First-principles data

PET-OMat-S (machine-learned potential) run on C₂Si₂V₃W in P3m1, no. 156 (remark: without LO-TO splitting) finished: highest phonon wavenumber at q = 0 (without LO–TO splitting) = 646 1/cm
PBE0 run on periclase (MgO) finished: calculated E_gap = 7.24 eV [experimental value: band gap 7.8 eV (magnesia)]